## gaseous GaF3(py), name: trifluoro(pyridine)gallium
ωB97M-V//ωB97X-D3(BJ) results
remark: not checked against measurements
vertical ionisation energy (VIE): 11.05 eV
adiabatic ionization energy (cation is a weakly bound complex of fragments): 10.56 eV
E(neutral) − E(anion) with both at the neutral equilibrium geometry: 0.74 eV
EA_ad: 1.27 eV
vertical detachment energy (VDE) of the anion: 1.60 eV

## gaseous CF2BrCF2Br, name: 1,2-dibromotetrafluoroethane
PBE0-D3(BJ)//ωB97X-D3(BJ) results
vertical ionisation energy (VIE): 10.86 eV
adiabatic ionization potential: 10.28 eV

## gaseous ZrCl2(OiPr), name: dichloro(isopropoxo)zirconium
PBE0-D3(BJ)//ωB97X-D3(BJ) results
remark: not checked against measurements
vertical ionisation energy (VIE): 7.23 eV
adiabatic ionization potential: 6.94 eV
E(neutral) − E(anion) with both at the neutral equilibrium geometry: 0.71 eV
EA_ad: 0.78 eV
vertical detachment energy (VDE) of the anion: 0.85 eV

## gaseous InMe2(Me-amd), name: (N,N'-dimethylacetamidinato)dimethylindium
r2SCAN-D4//ωB97X-D3(BJ) results
remark: not checked against measurements
vertical ionisation energy (VIE): 7.31 eV
adiabatic ionization potential: 6.95 eV

## gaseous Al(OEt), name: ethoxoaluminium
ωB97M-V//ωB97X-D3(BJ) results
remark: not checked against measurements
vertical ionisation energy (VIE): 8.88 eV
adiabatic ionization potential: 8.74 eV

## gaseous Ru(chd)(CO)2, name: dicarbonyl(1,3-cyclohexadiene)ruthenium
B2GP-PLYP-D3(BJ)//ωB97X-D3(BJ) results
remark: not checked against measurements
vertical ionisation energy (VIE): 8.13 eV
adiabatic ionization potential: 7.22 eV
E(neutral) − E(anion) with both at the neutral equilibrium geometry: 0.91 eV
EA_ad: 1.21 eV
vertical detachment energy (VDE) of the anion: 1.41 eV

## gaseous ZnCl(acac), name: (acetylacetonato)chlorozinc
B2GP-PLYP-D3(BJ)//ωB97X-D3(BJ) results
remark: not checked against measurements
vertical ionisation energy (VIE): 9.28 eV
adiabatic ionization potential: 8.82 eV
E(neutral) − E(anion) with both at the neutral equilibrium geometry: 0.15 eV
EA_ad: 0.52 eV
vertical detachment energy (VDE) of the anion: 0.81 eV

## gaseous ReBr, name: rhenium monobromide
ωB97M-V//ωB97X-D3(BJ) results
remark: not checked against measurements; a ground state's spin is unsure
vertical ionisation energy (VIE): 7.89 eV
adiabatic ionization potential: 7.62 eV
E(neutral) − E(anion) with both at the neutral equilibrium geometry: 2.00 eV
EA_ad: 2.05 eV